With r²SCAN, we obtain for PbSn₃Mo₄O₁₆ [Pm, monoclinic] a shear modulus of elasticity of 14 GPa and an E of 33 GPa.
Calculations on FeCo47Si23B [P1] with r²SCAN yield a shear modulus of elasticity of 110 GPa and an E of 284 GPa.
Calculations on Rb₂KZr₂I₇ [C2/c, monoclinic] with r²SCAN+rVV10 yield a shear modulus of elasticity of 9 GPa and an E of 23 GPa.
Calculations on Ti2NbTc3 [Cmmm] with r²SCAN yield a shear modulus of elasticity of 95 GPa and an E of 249 GPa.
Calculations on CsAuSn₁₅Te₁₅ [P1, triclinic] with r²SCAN yield a shear modulus of elasticity of 12 GPa and an E of 31 GPa.
Calculations on RhPt5Ge2 [P21/m] with r²SCAN yield a shear modulus of elasticity of 51 GPa and an E of 141 GPa.
Calculations on CsRbSiTe₃ [P1̄, triclinic] with r²SCAN+rVV10 yield a shear modulus of elasticity of 5 GPa and an E of 14 GPa.
Calculations on BaLa₇As₆TeS [Pmmm, orthorhombic] with r²SCAN+rVV10 yield a shear modulus of elasticity of 39 GPa and an E of 98 GPa.